- Ba3Ru4O12 [Im-3m, #229], double counting: following, bands: r2scan, kelvin: 600: r²SCAN+DMFT at 600 K, paramagnetic, with an assumed rate for phonons resistivity at 600 K by DMFT 148 μΩ cm
- MnGe5Te6Se [R3m, #160], double counting: fixed, bands: r2scan, kelvin: 600: r²SCAN+DMFT at 600 K with a fixed double counting, paramagnetic, with an assumed rate for phonons (remark: with mostly assumed scattering) resistivity at 600 K by DMFT 188 μΩ cm, Seebeck coefficient at 600 K by DMFT 27 μV/K
- YCoSn [P-62m], double counting: fixed, bands: r2scan, kelvin: 600: r²SCAN+DMFT at 600 K with a fixed double counting, paramagnetic, with an assumed rate for phonons (remark: with mostly assumed scattering) resistivity at 600 K by DMFT 94 μΩ cm, Seebeck coefficient at 600 K by DMFT -20 μV/K
- Mn3Fe2 [P4132, #213], double counting: fixed, bands: r2scan, kelvin: 600: r²SCAN+DMFT at 600 K with a fixed double counting, paramagnetic, with an assumed rate for phonons resistivity at 600 K by DMFT 130 μΩ cm, Seebeck coefficient at 600 K by DMFT -8 μV/K
- Mn2Co4AlSn [R-3m], double counting: fixed, bands: r2scan, kelvin: 600: r²SCAN+DMFT at 600 K with a fixed double counting, paramagnetic, with an assumed rate for phonons resistivity at 600 K by DMFT 200 μΩ cm, paramagnet's Seebeck coefficient at 600 K by DMFT -6 μV/K
- CrPt2 [Immm], double counting: fixed, bands: r2scan, kelvin: 600: r²SCAN+DMFT at 600 K with a fixed double counting, paramagnetic, with an assumed rate for phonons resistivity at 600 K by DMFT 60 μΩ cm
- Mg2RhIrO6 [R3], double counting: following, bands: r2scan, kelvin: 600: r²SCAN+DMFT at 600 K, paramagnetic, with an assumed rate for phonons (remark: with mostly assumed scattering) resistivity at 600 K by DMFT 191 μΩ cm, Seebeck coefficient at 600 K by DMFT 39 μV/K
- NdRuO3 perovskite, double counting: following, bands: r2scan, kelvin: 600: r²SCAN+DMFT at 600 K, paramagnetic, with an assumed rate for phonons resistivity at 600 K by DMFT 695 μΩ cm
- Ti7MnFe16Si8 [I4mm, #107]: r²SCAN+DMFT at 600 K with a fixed double counting, paramagnetic, with an assumed rate for phonons resistivity at 600 K by DMFT 1494 μΩ cm, paramagnet's Seebeck coefficient at 600 K by DMFT -56 μV/K
- Fe5Ga [Cmmm]: r²SCAN+DMFT at 600 K with a fixed double counting, paramagnetic, with an assumed rate for phonons resistivity at 600 K by DMFT 115 μΩ cm, Seebeck coefficient at 600 K by DMFT 6 μV/K
- MnFe [P4/mmm, #123], double counting: fixed, bands: r2scan, kelvin: 600: r²SCAN+DMFT at 600 K with a fixed double counting, paramagnetic, with an assumed rate for phonons resistivity at 600 K by DMFT 63 μΩ cm, Seebeck coefficient at 600 K by DMFT 0.0 μV/K
- Co2B [I4/mcm, #140], double counting: fixed, bands: r2scan, kelvin: 600: r²SCAN+DMFT at 600 K with a fixed double counting, paramagnetic, with an assumed rate for phonons (remark: with mostly assumed scattering) resistivity at 600 K by DMFT 54 μΩ cm
- MnCuAs [Pnma, #62], double counting: fixed, bands: r2scan, kelvin: 600: r²SCAN+DMFT at 600 K with a fixed double counting, paramagnetic, with an assumed rate for phonons resistivity at 600 K by DMFT 434 μΩ cm, paramagnet's Seebeck coefficient at 600 K by DMFT -14 μV/K
- VO2(M1) [P21/c]: r²SCAN+DMFT at 600 K, paramagnetic, with an assumed rate for phonons resistivity at 600 K by DMFT 168 μΩ cm
- Cr3Al2Ge4 [I4/mmm, #139]: r²SCAN+DMFT at 600 K with a fixed double counting, paramagnetic, with an assumed rate for phonons resistivity at 600 K by DMFT 93 μΩ cm, Seebeck coefficient at 600 K by DMFT 3 μV/K
- Mn2Fe2AsSe2 [P21/m, #11], double counting: fixed, bands: r2scan, kelvin: 600: r²SCAN+DMFT at 600 K with a fixed double counting, paramagnetic, with an assumed rate for phonons resistivity at 600 K by DMFT 519 μΩ cm, paramagnet's Seebeck coefficient at 600 K by DMFT -25 μV/K
- Co8Ni [I4/mmm, #139], double counting: fixed, bands: r2scan, kelvin: 600: r²SCAN+DMFT at 600 K with a fixed double counting, paramagnetic, with an assumed rate for phonons resistivity at 600 K by DMFT 25 μΩ cm
- Sr2LaV2O7 [I4/mmm, #139], double counting: following, bands: r2scan, kelvin: 600: r²SCAN+DMFT at 600 K, paramagnetic, with an assumed rate for phonons resistivity at 600 K by DMFT 248 μΩ cm
- L12 FeNi3, double counting: fixed, bands: r2scan, kelvin: 600: r²SCAN+DMFT at 600 K with a fixed double counting, paramagnetic, with an assumed rate for phonons resistivity at 600 K by DMFT 95 μΩ cm
- Mn3Sb [P63/mmc, #194], double counting: fixed, bands: r2scan, kelvin: 600: r²SCAN+DMFT at 600 K with a fixed double counting, paramagnetic, with an assumed rate for phonons resistivity at 600 K by DMFT 209 μΩ cm, paramagnet's Seebeck coefficient at 600 K by DMFT 3 μV/K
- Co7ZnB4 [Cmmm, #65]: r²SCAN+DMFT at 600 K with a fixed double counting, paramagnetic, with an assumed rate for phonons resistivity at 600 K by DMFT 94 μΩ cm
- Mn3Fe [Pm-3n, #223], double counting: fixed, bands: r2scan, kelvin: 600: r²SCAN+DMFT at 600 K with a fixed double counting, paramagnetic, with an assumed rate for phonons resistivity at 600 K by DMFT 100 μΩ cm, Seebeck coefficient at 600 K by DMFT -5 μV/K
- Co4Pt [I4/m], double counting: fixed, bands: r2scan, kelvin: 600: r²SCAN+DMFT at 600 K with a fixed double counting, paramagnetic, with an assumed rate for phonons resistivity at 600 K by DMFT 26 μΩ cm
- hexagonal Mn3Sn: r²SCAN+DMFT at 600 K with a fixed double counting, paramagnetic, with an assumed rate for phonons resistivity at 600 K by DMFT 207 μΩ cm, paramagnet's Seebeck coefficient at 600 K by DMFT 6 μV/K
- LiMnAu6 [Fm-3m, #225], double counting: fixed, bands: r2scan, kelvin: 600: r²SCAN+DMFT at 600 K with a fixed double counting, paramagnetic, with an assumed rate for phonons (remark: with mostly assumed scattering) resistivity at 600 K by DMFT 49 μΩ cm, Seebeck coefficient at 600 K by DMFT 35 μV/K
- MgFe2As2 [P-4m2, #115], double counting: fixed, bands: r2scan, kelvin: 600: r²SCAN+DMFT at 600 K with a fixed double counting, paramagnetic, with an assumed rate for phonons resistivity at 600 K by DMFT 356 μΩ cm
- DyMnB4 [Pbam, #55], double counting: fixed, bands: r2scan, kelvin: 600: r²SCAN+DMFT at 600 K with a fixed double counting, paramagnetic, with an assumed rate for phonons (remark: with mostly assumed scattering) resistivity at 600 K by DMFT 173 μΩ cm
- Sc2FeC2 [I4/mmm, #139], double counting: fixed, bands: r2scan, kelvin: 600: r²SCAN+DMFT at 600 K with a fixed double counting, paramagnetic, with an assumed rate for phonons (remark: with mostly assumed scattering) resistivity at 600 K by DMFT 97 μΩ cm, paramagnet's Seebeck coefficient at 600 K by DMFT 4 μV/K
- TmFe4Si2 [Pnnm, #58]: r²SCAN+DMFT at 600 K with a fixed double counting, paramagnetic, with an assumed rate for phonons resistivity at 600 K by DMFT 170 μΩ cm
- tetragonal Mn2B, double counting: fixed, bands: r2scan, kelvin: 600: r²SCAN+DMFT at 600 K with a fixed double counting, paramagnetic, with an assumed rate for phonons (remark: with mostly assumed scattering) resistivity at 600 K by DMFT 37 μΩ cm
- Mn4AsTe2 [I4/mmm], double counting: fixed, bands: r2scan, kelvin: 600: r²SCAN+DMFT at 600 K with a fixed double counting, paramagnetic, with an assumed rate for phonons resistivity at 600 K by DMFT 1039 μΩ cm, paramagnet's Seebeck coefficient at 600 K by DMFT -44 μV/K
- Li3Mn3Sn2 [P4mm, #99]: r²SCAN+DMFT at 600 K with a fixed double counting, paramagnetic, with an assumed rate for phonons resistivity at 600 K by DMFT 368 μΩ cm, paramagnet's Seebeck coefficient at 600 K by DMFT -8 μV/K